First-principles data

Task: estimate the r²SCAN+rVV10 result for the reaction SnCl2(g) → SnCl2* (addition to dangling bonds; the Sn atom bridges the two sites) at two bonded surface atoms (bare Si and bare Si) on otherwise H-terminated Si(110) (surface supercell of 1.25 nm²).
Answer: distance between Sn and Si at the transition state, the shorter of two bonds the reaction forms 2.78 angstrom, TS bond distance Sn-Si, longer of the two bonds formed in the reaction 3.35 angstrom and lower bound on the size of the imaginary frequency along the reaction coordinate at the TS 43 cm⁻¹